Calculated properties

CdTe
functional: an independent-particle absorption spectrum (r2SCAN, shifted to G0W0's gap)
photovoltaic efficiency limit for an absorber thickness of 30 nm: 7.45 %
computed absorption onset relative to the band gap: 0.03 eV
birefringence (λ = 589 nm): 0.000
real part of the complex refractive index at 589 nm: 2.94
experiment: refractive index = 2.74 (single crystal, average index)

orthorhombic Rb2BaNb2O7 (1 0 0) (Fmm2)
functional: r2SCAN
E_vac − E_VBM: 3.70 eV